{"compound": "SrCrP2O8", "space_group": "No. 12", "method": "r2SCAN+U", "remark": "has imaginary modes; without LO-TO splitting", "maximum zone-center phonon frequency (no LO-TO splitting) [cm⁻¹]": 1172}
{"compound": "AlCdLa3S7", "space_group": "No. 173", "method": "r²SCAN", "per-axis rms displacement of La atoms from equilibrium at 0 K [angstrom]": 0.038, "per-axis rms displacement of Cd atoms from equilibrium at 0 K [angstrom]": 0.042, "per-axis rms displacement of Al atoms from equilibrium at 0 K [angstrom]": 0.051, "per-axis rms displacement of S atoms from equilibrium at 0 K [angstrom]": 0.053}
{"compound": "VO2", "space_group": "No. 15", "method": "r2SCAN+U and HSE06", "ε(0)": 30.0, "experiment": "VO2 (monoclinic, P21/c): static permittivity 30 (low-temperature insulating phase, approximate)"}
{"compound": "LaFrF4", "space_group": "No. 62", "method": "r²SCAN", "remark": "without LO-TO splitting", "maximum zone-center phonon frequency (no LO-TO splitting) [cm⁻¹]": 403}
{"compound": "AuCd-type IrMo", "method": "PBEsol+SOC", "maximum phonon energy [meV]": 34}
{"compound": "AgLaBaSe3", "space_group": "No. 63", "method": "HSE", "electronic part of the relative permittivity (εel)": 6.20, "n": 2.49, "birefringence Δn": 0.132, "sub-gap reflectivity R": 0.182, "electronic polarizability αe [Å³ per formula unit]": 26.0}
{"compound": "C7H3N2NaO6", "space_group": "No. 152", "method": "r2SCAN+rVV10", "per-axis rms displacement of Na atoms from equilibrium at 0 K [angstrom]": 0.066, "per-axis rms displacement of C atoms from equilibrium at 0 K [angstrom]": 0.062, "per-axis rms displacement of O atoms from equilibrium at 0 K [angstrom]": 0.080, "per-axis rms displacement of N atoms from equilibrium at 0 K [angstrom]": 0.065, "per-axis rms displacement of H atoms from equilibrium at 0 K [angstrom]": 0.137}
{"compound": "Y3SnC", "space_group": "Pm-3m", "method": "PBEsol+SOC", "relative increase in electrical resistivity with temperature at 300 K [% per K]": 0.38, "electrical resistivity at 77 K [micro-ohm cm]": 4.2, "8 nm wire resistivity at 300 K along the best of three axes [micro-ohm cm]": 62, "current-weighted electron mean free path at 300 K [nm]": 8.2, "Drude relaxation time at 300 K [fs]": 18, "Wiedemann–Franz estimate of κe at T = 300 K [W/m·K]": 26}